compound  method  remark  highest occupied level relative to the bulk valence band maximum [eV]  lowest empty level relative to the bulk conduction band minimum [eV]
the Σ5 (001) twist grain boundary in diamond-cubic Si  r²SCAN  from thin grains and few k-points, so it can be tenths of an eV off  -0.18  0.11